formula, system, theory, remark, ²⁵Mg A-tensor eigenvalue closest to zero [MHz], intermediate-magnitude principal value of the ²⁵Mg hyperfine tensor [MHz], principal value of A(²⁵Mg) with the greatest magnitude [MHz]
MgO, "(V_Mg + N_O) complex, charge 0, spin 1/2, about Cs symmetry, nucleus: Mg with 5 O at 2.01 to 2.09 Å, 2.82 Å from the atom with the most spin", hybrid DFT (HSE06), this charge is never the stable one; the isotropic part lacks core polarization, 0.18, 0.20, -0.66